Simulation summary

4H-SiC (P63mc) with Cd on 6.25% of the C sites (3.0×10²¹ cm⁻³), periodic array of neutral dopants, site beside 4 Si (hexagonal), at the undoped r2SCAN lattice, site symmetry 3m, no spin-orbit coupling / HSE06 on r2SCAN geometries (remark: not checked against measurements; the structure may be peculiar to so small a cell; another form is close in energy, and other methods may prefer it) / calculated mean energy of the lowest impurity band in the gap (above the valence band edge): 0.91 eV / calculated bottom of the lowest impurity band in the gap (above the valence band edge): 0.40 eV / calculated top of the lowest impurity band in the gap (above the valence band edge): 1.16 eV / filling of the lowest impurity band in the gap: 100 % / share on Cd of the lowest impurity band in the gap: 19 % / share on Cd's neighbors of the lowest impurity band in the gap: 32 %